First-principles data

According to DFT-PBEsol, chalcopyrite ZnGeP2 (I-42d) (+3% uniaxial strain along [110], other dimensions held) has a strain energy of 8.131 meV per atom and an applied uniaxial stress (σ > 0 for tension) of 4.430 GPa.